compound  space group  system  theory  remark  result
Cs4RbCuO2Te  P4/mmm  on the lattice of Cs4RbCuO2Se  DFT (r2SCAN)  doubtful  average high-frequency dielectric constant 3.504; n∞ (orientational average) 1.872
MgZnGe2As4  #82  -  PET-OMAD-S (machine-learned potential)  -  aggregate shear-wave velocity VS 2.438 km s⁻¹; elastic-constant Debye temperature TD 282.7 K